Calculated properties

DFT-PBEsol gives a neutral vacant Ta site in Ba₃ScTa₂O₉ (P3̄m1) (30-atom cell) a N(E) within ~0.4 eV of EF of 0.663 states/eV per atom.
DFT-r2SCAN predicts that a neutral vacant F site in ZnNbF₆ (P312) (24-atom cell) has a N(E) within ~0.4 eV of EF of 0.712 states/eV per atom.
DFT (LDA) gives Ti₅NbNi₆Ag₃ (Cmmm) (middle pair) a N(E) within ~0.4 eV of EF of 0.890 states/eV per atom.
DFT-r2SCAN gives a neutral vacant Si site (site 3 of 4) in Si₇C₃ (I4̄m2) (50-atom cell) a N(E) within ~0.4 eV of EF of 0.057 states/eV per atom.
DFT-PBEsol predicts that Zr₂ScRhCu₂Al₃ (Amm2) (remark: doubtful: the average over energy may be far from the value at the Fermi level itself, and can even change the other way) has a N(E) within ~0.4 eV of EF of 0.796 states/eV per atom.
r²SCAN+SOC predicts that substitutional Hg on the Al site in VAl₁₂ (Im3̄) (1 in 24) has a N(E) within ~0.4 eV of EF of 0.505 states/eV per atom.
DFT-r2SCAN gives V₂Ru₃Fe₃ (R3m) (remark: doubtful) a N(E) within ~0.4 eV of EF of 0.520 states/eV per atom, a spin polarisation near the Fermi level of -10.82 % and a largest atomic spin magnetic moment of 3.180 Bohr magnetons.
N12 gives Al substituting for Zn in NbPt9Zn2 (P4/mmm) (1 in 4) a N(E) within ~0.4 eV of EF of 0.587 states/eV per atom.
DFT-r2SCAN predicts that W₃Mo (C2/m) has a N(E) within ~0.4 eV of EF of 0.470 states/eV per atom.
DFT-PBEsol gives substitutional B on the N site (next to 3 Hf and 3 Zr) in HfZrNbN₂ (R3m) (25% B) a N(E) within ~0.4 eV of EF of 0.489 states/eV per atom.
r²SCAN+SOC gives Au (Im3̄m) a N(E) within ~0.4 eV of EF of 0.273 states/eV per atom.
HSEsol gives MgLaAu₄Zn₂ (R3̄m) a N(E) within ~0.4 eV of EF of 0.366 states/eV per atom.
HSE03 predicts that Ti₃Al (I4/mmm) has a N(E) within ~0.4 eV of EF of 0.773 states/eV per atom.
HLE17 predicts that LaPdGa (P-6m2) has a N(E) within ~0.4 eV of EF of 1.227 states/eV per atom.
DFT-r2SCAN predicts that neutral antisite Hf on the Zr sublattice (15-fold site) in Hf₃Zr₇Ga₃Sb₃ (P6̄2m) (32-atom cell) has a N(E) within ~0.4 eV of EF of 0.549 states/eV per atom.
OFR2 gives Mo₂CrPdN (P4/mmm) a N(E) within ~0.4 eV of EF of 0.927 states/eV per atom, a spin polarisation near the Fermi level of 6.92 % and a largest atomic spin magnetic moment of 2.062 Bohr magnetons.
r²SCAN-L gives a neutral Se interstitial in NaTi5Se8 (C2/m) (28-atom cell) a N(E) within ~0.4 eV of EF of 0.682 states/eV per atom.
DFT (LDA) predicts that Cu3AlTe4 (P-43m) has a N(E) within ~0.4 eV of EF of 0.509 states/eV per atom.
DFT-r2SCAN gives ZrFeH (Pmma) (remark: doubtful: the cells may be in different spin or electronic states, so their differences needn't come from the stated change) a N(E) within ~0.4 eV of EF of 0.452 states/eV per atom, a Hill shear modulus of 67.15 GPa and a modulus of elasticity (Hill average) of 171.0 GPa.
DFT-r2SCAN predicts that a neutral Al interstitial in ScZr₉Al₂ (P4/mmm) (24-atom cell) has a N(E) within ~0.4 eV of EF of 0.940 states/eV per atom.
DFT-r2SCAN predicts that substitutional Mn on the Ta site in TaPtZn₂ (P4mm) (1 in 8) has a N(E) within ~0.4 eV of EF of 0.346 states/eV per atom, a spin polarisation near the Fermi level of -1.28 %, a net magnetic moment of the simulation cell (spin only) of 2.806 Bohr magnetons and a largest atomic spin magnetic moment of 3.621 Bohr magnetons.
HSEsol gives Y₂Ir₃PtSi₄ (P4̄m2) a N(E) within ~0.4 eV of EF of 0.329 states/eV per atom.
DFT (LDA) gives a neutral F interstitial in Sr₅Pb₃F (Fmmm) (36-atom cell) a N(E) within ~0.4 eV of EF of 0.600 states/eV per atom.
DFT-PBEsol gives Zr4OsRu3Fe4Sn4 (P-43m) a N(E) within ~0.4 eV of EF of 0.357 states/eV per atom and a mixing energy relative to ZrRuFeSn and ZrOsFeSn in the P4̄3m structure of 0.720 meV/atom.
DFT-r2SCAN gives YbNi₄Cd (F4̄3m) (remark: 4f moments left out) a N(E) within ~0.4 eV of EF of 0.886 states/eV per atom, a spin polarisation near the Fermi level of -43.86 % and a largest atomic spin magnetic moment of 0.392 Bohr magnetons.
DFT-r2SCAN gives neutral antisite Au on the Sc sublattice in ScPtAu (I4mm) (27-atom cell) a N(E) within ~0.4 eV of EF of 0.426 states/eV per atom.
TASK gives ScHfTi2Sb2 (I4mm) a N(E) within ~0.4 eV of EF of 0.714 states/eV per atom.
DFT-HSE06 predicts that substitutional Ta on the Sc site in ScAg₃Al₂ (P6₃/mmc) (1 in 6) has a N(E) within ~0.4 eV of EF of 0.351 states/eV per atom.
DFT-PBEsol gives SrPdSb (P6₃/mmc) a N(E) within ~0.4 eV of EF of 0.585 states/eV per atom.
HSEsol predicts that V substituting for Ti (next to 8 Ir and 4 Ti) in Ti5MnIr6 (P2/m) (1 in 10) (remark: not the ground state) has a N(E) within ~0.4 eV of EF of 0.281 states/eV per atom, a spin polarisation near the Fermi level of 3.41 %, a net magnetic moment of the simulation cell (spin only) of 11.05 Bohr magnetons and a largest atomic spin magnetic moment of 4.246 Bohr magnetons.
HSEsol predicts that substitutional Al on the Zn site (site 1 of 3) in Ca₂PdZn₄Si₃ (P4̄m2) (1 in 12) has a N(E) within ~0.4 eV of EF of 0.236 states/eV per atom.
DFT-PBEsol gives a neutral N vacancy (next to 3 Mo, 2 Ta and 1 W) in TaWMo2N4 (C2) (24-atom cell) a N(E) within ~0.4 eV of EF of 0.414 states/eV per atom.